At the ωB97X-D3(BJ) level, gaseous IrBr(CO)3 (name: bromotricarbonyliridium) shows a r(Ir-Br) of 2.454 Å, a smallest iridium–carbon internuclear separation (central atom to ligand) of 1.866 Å, a maximum centre-to-ligand Ir–C distance of 1.946 Å, a smallest Br–Ir–C bond angle of 87 °, a θ_max(Br–Ir–C) of 180 ° and a C-Ir-C bond angle (min.) of 93 °.